DFT results

Task: estimate the PBEsol on r2SCAN+rVV10 geometries result for an MFM capacitor at V = 0 (film: Pca21 HfO2 (111), both electrodes: Ru (0001)) (6 cation planes thick, hcp Ru strained to fit the film, abrupt single-domain model, polarization counted from cubic fluorite, with 1 O added for each outermost cation at its top interface, polarized away from the top interface) (remark: not checked against measurements; includes any change in the interface's reconstruction).
Answer: energy relative to the stoichiometric interface (O2 reference at 0 K, uncorrected) -2.23 eV per O added